aqueous [CuF(H2O)2], T-shaped, singlet by ωB97M-V/SMD//B3LYP-D4 with no outer waters -> partial charge on Cu from IAO population analysis 0.74 e, intrinsic atomic orbital (IAO) partial charge of the F ligand -0.86 e, average IAO charge per water ligand 0.06 e, IAO partial charge of the most positively charged hydrogen atom 0.442 e
dication [Cu(C$_{2}$H$_{7}$NO)(H$_{2}$O)$_{4}$]²⁺ in water, octahedral, doublet, ligand bound by 1 alcohol OH and 1 amine N, protonated at coordinated alcohol O; ligand, in any protonation state: ethanolamine by ωB97M-V/SMD//B3LYP-D4 with no outer waters -> partial charge on Cu from IAO population analysis 1.42 e, intrinsic atomic orbital charge on the ethanolamine ligand 0.29 e, average IAO charge per water ligand 0.07 e, IAO partial charge of the most positively charged hydrogen atom 0.441 e, unpaired spin population on the Cu atom 0.76
[Cu(CN)$_{2}$(H$_{2}$O)$_{2}$]- (solvent: water), roughly seesaw, singlet, ligand bound by 2 C; ligand, in any protonation state: cyanide by ωB97M-V/SMD//B3LYP-D4 with no outer waters -> partial charge on Cu from IAO population analysis 0.61 e, mean intrinsic atomic orbital (IAO) charge per CN ligand -0.83 e, average IAO charge per water ligand 0.03 e, IAO partial charge of the most positively charged hydrogen atom 0.416 e
[Cu(H$_{3}$SiO$_{4}$)$_{2}$(H$_{2}$O)$_{4}$] species in an aqueous medium, octahedral, doublet, ligand bound by 2 O, protonated at O ×6; ligand, in any protonation state: silicate by ωB97M-V/SMD//B3LYP-D4 with no outer waters -> partial charge on Cu from IAO population analysis 1.43 e, mean intrinsic atomic orbital (IAO) charge per H$_{3}$SiO$_{4}$ ligand -0.80 e, average IAO charge per water ligand 0.04 e, IAO partial charge of the most positively charged hydrogen atom 0.429 e, unpaired spin population on the Cu atom 0.78
aqueous [Cu(C3H4N2)(H2O)5]²⁺, octahedral, doublet, ligand bound by 1 ring N, protonated at ring N; ligand, in any protonation state: pyrazole by ωB97M-V/SMD//B3LYP-D4 with no outer waters -> partial charge on Cu from IAO population analysis 1.45 e, intrinsic atomic orbital charge on the pyrazole ligand 0.15 e, average IAO charge per water ligand 0.08 e, IAO partial charge of the most positively charged hydrogen atom 0.442 e, unpaired spin population on the Cu atom 0.78
[Cu(C$_{2}$H$_{2}$O$_{2}$S)(H$_{2}$O)$_{3}$] species in an aqueous medium, square pyramidal, doublet, ligand bound by 1 carboxyl O and 1 thiol S; ligand, in any protonation state: thioglycolate by ωB97M-V/SMD//B3LYP-D4 with no outer waters -> partial charge on Cu from IAO population analysis 1.25 e, intrinsic atomic orbital charge on the thioglycolate ligand -1.45 e, average IAO charge per water ligand 0.07 e, IAO partial charge of the most positively charged hydrogen atom 0.438 e, unpaired spin population on the Cu atom 0.63
dication [Cu(C$_{2}$H$_{4}$N$_{4}$)(H$_{2}$O)$_{5}$]²⁺ in water, octahedral, doublet, ligand bound by 1 ring N, protonated at ring N; ligand, in any protonation state: 3-amino-1,2,4-triazole by ωB97M-V/SMD//B3LYP-D4 with no outer waters -> partial charge on Cu from IAO population analysis 1.44 e, intrinsic atomic orbital charge on the 3-amino-1,2,4-triazole ligand 0.15 e, average IAO charge per water ligand 0.08 e, IAO partial charge of the most positively charged hydrogen atom 0.440 e, unpaired spin population on the Cu atom 0.78
neutral complex [Cu(OH)2(H2O)3] in water, square pyramidal, doublet by ωB97M-V/SMD//B3LYP-D4 with no outer waters -> partial charge on Cu from IAO population analysis 1.42 e, average IAO charge per water ligand 0.06 e, mean partial charge per coordinated hydroxide in the intrinsic atomic orbital basis -0.80 e, IAO partial charge of the most positively charged hydrogen atom 0.430 e, unpaired spin population on the Cu atom 0.75
[Cu(C$_{2}$H$_{3}$N$_{3}$)(OH)] species in an aqueous medium, linear, singlet, ligand bound by 1 ring N, protonated at ring N; ligand, in any protonation state: 1,2,4-triazole by ωB97M-V/SMD//B3LYP-D4 with no outer waters -> partial charge on Cu from IAO population analysis 0.68 e, intrinsic atomic orbital charge on the 1,2,4-triazole ligand 0.14 e, IAO charge on the hydroxide ligand -0.82 e, IAO partial charge of the most positively charged hydrogen atom 0.390 e
aqueous [Cu(C4H4O5)(H2O)5], octahedral, doublet, ligand bound by 1 carboxyl O, protonated at alcohol O; ligand, in any protonation state: L-malate by ωB97M-V/SMD//B3LYP-D4 with no outer waters -> partial charge on Cu from IAO population analysis 1.44 e, intrinsic atomic orbital charge on the L-malate ligand -1.57 e, average IAO charge per water ligand 0.03 e, IAO partial charge of the most positively charged hydrogen atom 0.439 e, unpaired spin population on the Cu atom 0.79
[Cu(C$_{6}$H$_{4}$N$_{3}$)(H$_{2}$O)$_{4}$]⁺ dissolved in water, square pyramidal, doublet, ligand bound by 1 ring N; ligand, in any protonation state: benzotriazole by ωB97M-V/SMD//B3LYP-D4 with no outer waters -> partial charge on Cu from IAO population analysis 1.43 e, intrinsic atomic orbital charge on the benzotriazole ligand -0.69 e, average IAO charge per water ligand 0.06 e, IAO partial charge of the most positively charged hydrogen atom 0.445 e, unpaired spin population on the Cu atom 0.74
[Cu(C$_{4}$H$_{4}$O$_{6}$)(H$_{2}$O)$_{2}$]- (solvent: water), roughly seesaw, singlet, ligand bound by 2 alcohol OH, protonated at coordinated alcohol O ×2; ligand, in any protonation state: L-tartrate by ωB97M-V/SMD//B3LYP-D4 with no outer waters -> partial charge on Cu from IAO population analysis 0.73 e, intrinsic atomic orbital charge on the L-tartrate ligand -1.73 e, average IAO charge per water ligand 0.00 e, IAO partial charge of the most positively charged hydrogen atom 0.427 e